Computed values

Q: What does DFT-r2SCAN give for monoclinic Na4(O2)3 (space group Cc)?
A: The electrons per atom (filled shells, O 2p) is 4.4 and the band centre from the Fermi level (filled shells, O 2p) is -4.03 eV.

Q: What does DFT-r2SCAN give for tetragonal LaNiPdSnSb (space group P4/nmm)?
A: The electrons per atom (filled shells, Pd 4d) is 9.3, the band centre from the Fermi level (filled shells, Pd 4d) is -3.54 eV, the electrons per atom (filled shells, Sn 5s) is 1.4, the band centre from the Fermi level (filled shells, Sn 5s) is -7.71 eV, the electrons per atom (filled shells, Sn 5p) is 2.7 and the band centre from the Fermi level (filled shells, Sn 5p) is -3.23 eV.

Task: estimate the DFT-r2SCAN result for monoclinic Y6SnP2Se3 (space group C2/m).
Answer: electrons per atom (filled shells, Y 4d) 2.0, electrons per atom (filled shells, Sn 5s) 1.3, band centre from the Fermi level (filled shells, Sn 5s) -7.54 eV, electrons per atom (filled shells, Sn 5p) 3.2, band centre from the Fermi level (filled shells, Sn 5p) -1.79 eV and electrons per atom (filled shells, P 3p) 4.0

Q: What does DFT-r2SCAN give for Ni3RuAl4 (space group P4/mmm)?
A: The electrons per atom (filled shells, Ni 3d) is 8.9, the band centre from the Fermi level (filled shells, Ni 3d) is -2.42 eV, the electrons per atom (filled shells, Ru 4d) is 7.7, the band centre from the Fermi level (filled shells, Ru 4d) is -2.48 eV, the electrons per atom (filled shells, Al 3p) is 2.3 and the band centre from the Fermi level (filled shells, Al 3p) is -4.43 eV.

Q: What does r²SCAN+U give for rhombohedral Na3NpCl6 (space group R-3)?
A: The electrons per atom (filled shells, Np 6d) is 1.6, the electrons per atom (filled shells, Np 5f) is 4.2, the band centre from the valence band top (filled shells, Np 5f) is -0.28 eV, the electrons per atom (filled shells, Cl 3p) is 5.6 and the band centre from the valence band top (filled shells, Cl 3p) is -3.07 eV.

Task: estimate the r²SCAN+rVV10 result for triclinic C5H16ClN2O4PPd (space group P-1).
Answer: electrons per atom (filled shells, C 2p) 3.0, band centre from the valence band top (filled shells, C 2p) -5.22 eV, electrons per atom (filled shells, P 3p) 1.3, band centre from the valence band top (filled shells, P 3p) -6.34 eV, electrons per atom (filled shells, O 2p) 5.0 and band centre from the valence band top (filled shells, O 2p) -4.06 eV

Task: estimate the r²SCAN+U result for Mn4O7F (space group P1).
Answer: electrons per atom (filled shells, Mn 3d) 4.8, band centre from the Fermi level (filled shells, Mn 3d) -4.75 eV, electrons per atom (filled shells, O 2p) 4.9, band centre from the Fermi level (filled shells, O 2p) -3.86 eV, electrons per atom (filled shells, F 2p) 5.6 and band centre from the Fermi level (filled shells, F 2p) -6.11 eV

Q: What does DFT-r2SCAN give for Cu2GaBS4 (space group I-4)?
A: The electrons per atom (filled shells, Cu 3d) is 9.8, the band centre from the valence band top (filled shells, Cu 3d) is -1.90 eV, the electrons per atom (filled shells, Ga 4s) is 1.0, the band centre from the valence band top (filled shells, Ga 4s) is -8.67 eV, the electrons per atom (filled shells, Ga 4p) is 1.7 and the electrons per atom (filled shells, B 2p) is 2.3.

Task: estimate the r²SCAN+U result for triclinic La2MgCrO6 (space group P-1).
Answer: electrons per atom (filled shells, La 5d) 1.1, band centre from the valence band top (filled shells, La 5d) -3.02 eV, electrons per atom (filled shells, La 4f) 0.2, band centre from the valence band top (filled shells, La 4f) -2.11 eV, electrons per atom (filled shells, Cr 3d) 3.9 and band centre from the valence band top (filled shells, Cr 3d) -3.02 eV

Q: What does DFT-r2SCAN give for trigonal La3Al2RhO9 (space group P-3m1)?
A: The electrons per atom (filled shells, La 5d) is 1.1, the band centre from the valence band top (filled shells, La 5d) is -4.07 eV, the electrons per atom (filled shells, La 4f) is 0.2, the band centre from the valence band top (filled shells, La 4f) is -2.92 eV, the electrons per atom (filled shells, Al 3p) is 0.6 and the band centre from the valence band top (filled shells, Al 3p) is -5.52 eV.

Q: What does DFT-r2SCAN give for tetragonal EuRuGe (space group P4/nmm)?
A: The electrons per atom (filled shells, Eu 5d) is 1.6, the band centre from the Fermi level (filled shells, Eu 5d) is -2.69 eV, the electrons per atom (filled shells, Eu 4f) is 6.8, the band centre from the Fermi level (filled shells, Eu 4f) is -0.42 eV, the electrons per atom (filled shells, Ru 4d) is 7.4 and the band centre from the Fermi level (filled shells, Ru 4d) is -2.22 eV.

Q: What does r²SCAN+U give for spinel CoFe2O4?
A: The electrons per atom (filled shells, Co 3d) is 7.2, the band centre from the valence band top (filled shells, Co 3d) is -3.08 eV, the electrons per atom (filled shells, Fe 3d) is 5.7, the band centre from the valence band top (filled shells, Fe 3d) is -6.50 eV, the electrons per atom (filled shells, O 2p) is 5.2 and the band centre from the valence band top (filled shells, O 2p) is -3.86 eV.

Task: estimate the DFT-r2SCAN result for NbPt12Al3 (space group P4/mmm).
Answer: electrons per atom (filled shells, Nb 4d) 4.0, band centre from the Fermi level (filled shells, Nb 4d) -4.06 eV, electrons per atom (filled shells, Pt 5d) 8.9, band centre from the Fermi level (filled shells, Pt 5d) -3.76 eV, electrons per atom (filled shells, Al 3p) 2.1 and band centre from the Fermi level (filled shells, Al 3p) -5.06 eV

Task: estimate the r²SCAN+rVV10 result for K3Sr3AlP4 (space group P63mc).
Answer: electrons per atom (filled shells, K 3p) 6.0, band centre from the valence band top (filled shells, K 3p) -14.27 eV, electrons per atom (filled shells, Al 3p) 2.0, electrons per atom (filled shells, P 3p) 4.7 and band centre from the valence band top (filled shells, P 3p) -1.11 eV

Task: estimate the DFT-r2SCAN result for In3Ga4 (space group I4/mmm).
Answer: electrons per atom (filled shells, Ga 4p) 1.8 and band centre from the Fermi level (filled shells, Ga 4p) -4.08 eV

Task: estimate the DFT-r2SCAN result for tetragonal Mo8Cr (space group I4/mmm).
Answer: electrons per atom (filled shells, Mo 4d) 5.2, band centre from the Fermi level (filled shells, Mo 4d) -2.93 eV, electrons per atom (filled shells, Cr 3d) 5.0 and band centre from the Fermi level (filled shells, Cr 3d) -2.24 eV

Task: estimate the DFT-r2SCAN result for orthorhombic Yb4Ni13C4 (space group Cmmm).
Answer: electrons per atom (filled shells, Yb 5d) 2.2, band centre from the Fermi level (filled shells, Yb 5d) -3.17 eV, electrons per atom (filled shells, Yb 4f) 13.5, band centre from the Fermi level (filled shells, Yb 4f) -1.00 eV, electrons per atom (filled shells, Ni 3d) 8.8 and band centre from the Fermi level (filled shells, Ni 3d) -2.06 eV

Q: What does r²SCAN+rVV10 give for monoclinic CsNaZnTe2 (space group C2/c)?
A: The electrons per atom (filled shells, Te 5p) is 5.2 and the band centre from the valence band top (filled shells, Te 5p) is -1.45 eV.

Q: What does r²SCAN+U give for monoclinic Ga2VMoO6 (space group C2/c)?
A: The electrons per atom (filled shells, Ga 4s) is 0.5, the band centre from the valence band top (filled shells, Ga 4s) is -7.09 eV, the electrons per atom (filled shells, Ga 4p) is 0.7, the band centre from the valence band top (filled shells, Ga 4p) is -4.98 eV, the electrons per atom (filled shells, V 3d) is 3.1 and the band centre from the valence band top (filled shells, V 3d) is -1.98 eV.

Q: What does DFT-r2SCAN give for tetragonal SrEuCu2S2F2 (space group P4mm)?
A: The electrons per atom (filled shells, S 3p) is 5.0, the band centre from the valence band top (filled shells, S 3p) is -5.33 eV, the electrons per atom (filled shells, F 2p) is 5.6 and the band centre from the valence band top (filled shells, F 2p) is -7.46 eV.

Task: estimate the DFT-r2SCAN result for tetragonal KCo2S2 (space group I4/mmm).
Answer: electrons per atom (filled shells, K 3p) 6.0, band centre from the Fermi level (filled shells, K 3p) -14.63 eV, electrons per atom (filled shells, Co 3d) 7.6, band centre from the Fermi level (filled shells, Co 3d) -2.60 eV, electrons per atom (filled shells, S 3p) 5.0 and band centre from the Fermi level (filled shells, S 3p) -4.13 eV

Task: estimate the r²SCAN+rVV10 result for Au2InAlSe4 (space group I-4).
Answer: electrons per atom (filled shells, Au 5d) 9.7, band centre from the Fermi level (filled shells, Au 5d) -3.23 eV, electrons per atom (filled shells, In 5s) 1.0, band centre from the Fermi level (filled shells, In 5s) -6.60 eV, electrons per atom (filled shells, In 5p) 1.5 and electrons per atom (filled shells, Al 3p) 1.6

Q: What does DFT-r2SCAN give for monoclinic La3PdZn (space group C2/m)?
A: The electrons per atom (filled shells, La 5d) is 2.4, the band centre from the Fermi level (filled shells, La 5d) is -1.51 eV, the electrons per atom (filled shells, La 4f) is 0.2, the band centre from the Fermi level (filled shells, La 4f) is -1.35 eV, the electrons per atom (filled shells, Pd 4d) is 9.2 and the band centre from the Fermi level (filled shells, Pd 4d) is -3.45 eV.

Q: What does DFT-r2SCAN give for cubic Hf3In (space group Pm-3m)?
A: The electrons per atom (filled shells, Hf 5d) is 3.1, the band centre from the Fermi level (filled shells, Hf 5d) is -1.61 eV, the electrons per atom (filled shells, In 5s) is 1.0, the band centre from the Fermi level (filled shells, In 5s) is -6.58 eV, the electrons per atom (filled shells, In 5p) is 2.5 and the band centre from the Fermi level (filled shells, In 5p) is -2.77 eV.